First-principles data

At the r²SCAN level, TiNiH3 in Cmcm, no. 63 shows a wavelength (dip in reflectance) of 410 nm and a reflectance (dip in reflectance) of 34 %.

At the r²SCAN+U level, Mg2CrNb2O8 in C2/c, no. 15 shows a mean electron effective mass of 6.40 electron masses.

According to r²SCAN+U, NaMgMn2O4 in P-1 has an electrons per atom (filled shells, Mn 3d) of 5.1, a band centre from the valence band top (filled shells, Mn 3d) of -3.46 eV, an electrons per atom (filled shells, O 2p) of 5.3 and a band centre from the valence band top (filled shells, O 2p) of -3.73 eV.

According to r²SCAN, Sr2MgPd3Al4 in P-4m2 has a volume of 21 Å³ per atom.